{"compound": "diamond(100)(2×1) with a single H on every dimer atom", "system": "etch step (*C)2(*CH)CH + H2O(g) → (*C)(*CH)CH(OH) + *CH (H2O breaking the C-C back bond), 1.01 nm² surface cell", "method": "RPBE//r²SCAN+rVV10", "remark": "r2SCAN+rVV10 missed its lab check on barriers", "E(TS) − E(adsorbed reactants) [eV]": 5.27, "energy of the transition state with respect to the infinitely separated reactants [eV]": 5.33, "reverse activation energy [eV]": 1.24, "largest energy rise from any state to a later one on the reaction profile (overall barrier) [eV]": 5.33}
{"compound": "a-HfO2 (6.7 OH/nm²)", "system": "surface O atom (bonded to 2 Hf; accepting an H bond from N; 1.3 Å below the adsorbate-free surface's top heavy atom) beside reacted Al(NMe2)3 (turned into C6H19AlN3 (with H from the slab, on Hf and O)), adsorbed at an areal density of 0.84/nm²", "method": "r²SCAN on r²SCAN+rVV10 geometries", "remark": "one small patch, and a learned potential made the glass; other products may be lower", "O Bader charge (ground state) [e]": -1.28, "final-state partial charge on O from Bader analysis, including the charge of the core hole [e]": -0.77}
{"compound": "a-InGaZnO (In:Ga:Zn = 2:1:3)", "system": "Zn atom (bonded to 4 O at 1.93 to 2.03 Å), quenched structure 5, no defects", "method": "HSE06 on r²SCAN geometries", "remark": "such values missed their lab check; a learned potential made the glass", "⁶⁷Zn NMR quadrupolar coupling parameter C_Q [MHz]": 15.7}
{"compound": "NiSi", "space_group": "Pnma", "system": "random substitution of nickel by molybdenum, c = 12.0/100 per lattice site, or 24% relative to Ni sites only", "method": "r²SCAN on PBEsol geometries", "remark": "a cell changed shape, which a film might not allow", "approx. Ni share of PDOS(EF) [%]": 53, "approx. Si share of PDOS(EF) [%]": 13, "approx. Mo share of PDOS(EF) [%]": 35}
{"compound": "the reaction Rh(EtCp)(cod)* → Rh(cod)* + (EtCp)* on Rh(211) precovered with 7.9 O per nm²", "system": "1.78 nm² cell, cod: 1,5-cyclooctadiene", "method": "harmonic transition-state theory on optB88-vdW//rev-vdW-DF2", "remark": "the same calculation in rev-vdW-DF2 missed its lab check on clean surfaces' barriers; may be too fast, as any rise to the separated fragments isn't counted", "log10(kf/s⁻¹) at 200 °C": 2.9, "log10(kf/s⁻¹) at 300 °C": 4.7, "log10(kf/s⁻¹) at 400 °C": 5.9}
{"compound": "wurtzite GaN", "space_group": "P63mc", "system": "As on N's site next to Be on Ga's site, charge +1", "method": "r2SCAN", "q_Bader(N) for one atom 1.7 Å from the defect center [e]": -1.59, "N Bader charge (mean of 2 atoms, 2.2 Å from defect centre) [e]": -1.78, "q_Bader(Ga) for one atom 2.9 Å from the defect center [e]": 1.45, "q_Bader(Ga) for one atom 3.0 Å from the defect center [e]": 1.42, "q_Bader(Ga) for one atom 3.1 Å from the defect center [e]": 1.44, "q_Bader(N) for one atom 3.2 Å from the defect center [e]": -1.61}
{"compound": "bare AlN(10-10)", "system": "C atom (in C8H24N4Ta; bonded to 3 H and N; C-N 1.48 Å; one of 6 alike) of reacted Ta(NMe2)5 (split into C8H24N4Ta (on Al and N) and C2H6N (on Al)), coverage 0.59 per nm²", "method": "PBEsol ΔSCF on r²SCAN+rVV10 geometries", "remark": "not checked against measurements; other products may be lower", "C 1s BE shift, ref. C bonded to 3 H and N in gaseous Ta(NMe2)5 [eV]": 0.47}
{"compound": "cubic Sc2O3", "space_group": "Ia-3", "system": "Mg on Sc's site next to N on O's site, in its lowest form at each charge", "method": "DD-r²SCAN", "remark": "the supercell may bias an open shell's anisotropy; not checked against measurements", "lowest diagonal component of the elastic dipole tensor in its principal axes, for charge state +2 and a Fermi level at the valence band edge (positive if it swells the crystal) [eV]": 0.4, "intermediate principal value of the elastic dipole tensor (positive = expansive) for charge state +2, Fermi level at the VBM [eV]": 7.5, "largest principal value of the elastic dipole tensor in charge state +2 with the Fermi level at the VBM (positive for lattice expansion) [eV]": 9.4}
{"compound": "oxygen vacancy near the interface of (0001)-oriented Al0.25Ga0.75N with Al2O3", "system": "interface 1, Al0.25Ga0.75N (0001) (Ga face)/amorphous Al2O3, d = 3.1 Å into the Al2O3, site bonded to 3 Al atoms", "method": "r2SCAN", "remark": "one site in one model; shallow levels aren't counted; a lower structure may be missing", "stable defect charge at EF − EV = 0, with EV that of Al0.25Ga0.75N [e]": 2, "stable charge q at the Al0.25Ga0.75N conduction-band edge Fermi level position [e]": 0.00}
{"compound": "quartz-type GeO2", "system": "aluminum–nitrogen defect pair (Al_Ge–N_O), charge state +1, C1 symmetry", "method": "r2SCAN", "N–O bond length at the defect [Å]": 1.336, "total spin magnetic moment [Bohr magnetons]": 1}
{"compound": "V_O near the a-La2O3/a-SiO2 interface", "system": "1.6 Å deep in a-SiO2 from interface 1, bonded to 2 Si, for EF at the valence band edge of a-La2O3 and O2 molecules as the reservoir", "method": "r2SCAN", "remark": "one site in one model; the defect moves or rebonds away from this site; not converged with the cell's size; not checked against measurements", "E_f (q = +2) [eV]": 1.89}
{"compound": "first transition state in the aqueous oxidation of the Ge-Ge bond of Ge(OGeH3)3-GeH3 (a cluster model of germanium under its native oxide) by H2O2", "system": "3 further explicit waters, etchant at 1 mol/L, multistep oxidation; at this point: Ge-O forms and 2 H transfers", "method": "B3LYP-D4/C-PCM", "germanium–germanium separation along the bond to the leaving group [Å]": 2.441, "unsigned wavenumber of the imaginary mode [cm^-1]": 708, "interatomic distance r(Ge-O) for the developing bond [Å]": 2.108, "entering group–reaction centre–leaving group angle [°]": 90}
{"compound": "the aqueous cleavage of the Si-Ge bond of Si(OH)3-GeH3 (a cluster model of SiGe) by HF2⁻ with NH4⁺", "system": "3 further explicit waters, etchant at 1 mol/L, its parts already together, associative path", "method": "ωB97M-V/C-PCM//B3LYP-D4", "remark": "this method missed its lab check; ωB97M-V's barriers for Ge and SiGe are far above those from measured etch rates", "Δ‡G at 25 °C (greatest increase from the reactants or any preceding local minimum) [kJ/mol]": 49.3, "log10(k_Eyring/s⁻¹) per bond at 25 °C with 1 mol/L pre-associated etchant": 4.2}
{"compound": "(0001) surface of β-Si3N4 with 6.0 NH2 nm⁻² and 6.0 NH nm⁻²", "system": "etch step (*N)2(*NH)SiF + HF(g) + iPrOH(g) → (*N)2SiF2···*NH2 + CH3(CH(CH3)(OH))(g) (HF adding across the Si-N back bond (to *NH), with iPrOH as the proton's relay), 1.50 nm² surface cell", "method": "r²SCAN+rVV10", "zero-point correction to the activation barrier from the adsorbed state [eV]": -0.12, "ZPE correction to the transition-state energy (vs. separated reactants) [eV]": -0.05, "zero-point correction to the joint adsorption energy of both molecules before they react [eV]": 0.07, "zero-point correction to ΔEr, non-interacting reactants to non-interacting products [eV]": 0.14}
{"compound": "the gas-phase abstraction Rh(Me-amd)(CO)2 + O → Rh(CH3NC(CH3)NCH2)(CO)2 + OH", "system": "Me-amd: N,N'-dimethylacetamidinate", "method": "transition-state theory with Eckart tunneling on ωB97M-V//ωB97X-D3(BJ)", "remark": "not checked against measurements; in ωB97M-V at 300 °C it's limited by collisions, so only an upper bound; overstated, as the saddle lies below the reactants; the pair may be trapped as a complex", "high-pressure-limit log₁₀(reaction efficiency per collision) at 100 °C": 0.0, "high-pressure-limit log₁₀(reaction efficiency per collision) at 200 °C": -0.1, "high-pressure-limit log₁₀(reaction efficiency per collision) at 300 °C": -0.2, "high-pressure-limit log₁₀(reaction efficiency per collision) at 400 °C": -0.5}
{"compound": "clean Co(0001) surface", "system": "I atom (bonded to Hf, and to 3 Co of the surface) of intact adsorbed HfI4, adsorbed at an areal density of 1.19/nm²", "method": "RPBE ΔSCF on r²SCAN+rVV10 geometries", "remark": "not checked against measurements", "BE(I 3d5/2) + Φ(adsorbate-free surface) − BE(I 3d5/2, I bonded to Hf in HfI4 gas) [eV]": -1.43}
{"compound": "Ta2N", "space_group": "P-31m", "system": "vacancy-assisted iron migration, at a Ta lattice site with a paired Ta vacancy, rich limits bounded by the pure elements or by spontaneously forming vacancies, no competing compounds included", "method": "RPBE on r²SCAN geometries", "remark": "the same calculation in r2SCAN missed its lab check; diffusion in real samples may be far faster", "activation energy for diffusion including vacancy formation in the tantalum-rich limit [eV]": 4.97, "activation energy for diffusion including vacancy formation in the nitrogen-rich limit [eV]": 3.80}
{"compound": "a-SiO2 (4.1 OH/nm²)", "system": "etch step (*O)2SiF2 + HF(g) + iPrOH(g) → (*O)SiF3 + *OH + CH3(CH(CH3)(OH))(g) (HF breaking the Si-O back bond, with iPrOH as the proton's relay; once the site has reacted with 1 HF), Si center, neighbors before reaction F (1.57 Å), F (1.58 Å), O (1.60 Å) and O (1.61 Å), scission of the 1.61 Å bond, 1.45 nm² cell", "method": "transition-state theory on HSE06-D3(BJ)//r²SCAN+rVV10", "remark": "r2SCAN+rVV10 missed its lab check on barriers; one patch of a glass that a learned potential made; one site of one small amorphous model; the products lie above the transition state; the surface is metastable, as it has a lower form", "log10(k/s⁻¹) for barrier crossing from the adsorbed state at 25 °C": 1.9, "log10(k/s⁻¹) for barrier crossing from the adsorbed state at 250 °C": 6.6, "log10(k/s⁻¹) for barrier crossing from the adsorbed state at 600 °C": 9.1}
{"compound": "non-crystalline In-Ga oxide of metal composition In:Ga = 1:5", "system": "Ga atom (bonded to 4 O; 3.87 Å from the defect) at interstitial H (charge -1; as H on metal; nearest metals Ga at 1.5 Å, In at 2.3 Å, Ga at 2.3 Å, Ga at 3.5 Å and Ga at 3.5 Å)", "method": "r2SCAN", "remark": "such values missed their lab check; a learned potential made the glass; usually not the lowest form at this charge; includes a lasting rearrangement of the glass", "⁷¹Ga C_Q [MHz]": -28.3, "quadrupole asymmetry parameter η": 0.62}
{"compound": "Pd (isolated adatom) on ZrO2 (monoclinic, bare (-111) face)", "method": "HSE06+D3(BJ)//r²SCAN+rVV10", "remark": "the same calculation in r2SCAN+rVV10 missed its lab check on metal adatoms", "energy change on adsorbing an isolated atom on the surface (negative if bound) [eV]": -1.916}
{"compound": "*Zn(C2H5)2F → *Zn(C2H5)2 + *F over W(110)", "method": "rev-vdW-DF2", "remark": "further bonds break past the saddle", "breaking Zn-F bond distance at the TS [Å]": 2.54, "transition-state imaginary-mode wavenumber with immobile slab atoms, sign dropped [cm^-1]": 123, "Q_ads^TS (Bader, net) [e]": -0.84, "change in forward activation energy on including zero-point energy [eV]": -0.02}
{"compound": "cation–anion codoped Pca2₁ ZrO2 (Gd on 12.5% of cation sites, F on 6.25% of anion sites)", "system": "σ = 0, Zr28Gd4O60F4 SQS (one configuration), homogeneous P reversal through Pbcm, O anions traversing the metal planes", "method": "PBEsol", "remark": "the same calculation in r2SCAN+rVV10 missed its lab check; real films switch at far lower fields", "intrinsic coercive field from the maximum slope of the switching path, forward [MV/cm]": 14.4, "intrinsic Ec from the steepest slope of the path (backward) [MV/cm]": 14.4}
{"compound": "zinc-blende InAs", "space_group": "F-43m", "system": "niobium on the indium site (Nb_In), charge state +1, 1 unpaired electron, free-carrier scattering neglected, defect concentration 1 × 10²⁰ cm⁻³", "method": "r²SCAN + T-matrix and Boltzmann transport", "remark": "this method missed its lab check on dopants that give free carriers; leaves out scattering by the defect's spin or reorientation; the host's gap nearly or wholly closes in this functional; sensitive to a small gap between the defect's levels", "κL (300 K, defect mass perturbation only) [W/(m·K)]": 23.4}
{"compound": "amorphous InGaZnO4 with a surface OH density of 6.9 nm⁻²", "system": "band of the skeletal bend at C bonded to three C and N (mixed with the skeletal bend at SiH2 bonded to N and O; the 3rd highest in wavenumber of 3 such; one mode per cell) at the reacting site before the step O-H* + O-SiH2(NHtBu)* → (O)2SiH2* + tBuNH2 (earlier: SiH2(NHtBu)2 binds at O-H and loses NHtBu as tBuNH2), cell area 1.2 nm²", "method": "r²SCAN+rVV10", "remark": "not checked against measurements; one small patch, and a learned potential made the glass", "surface-normal component of the infrared intensity per cell [km/mol]": 0.0}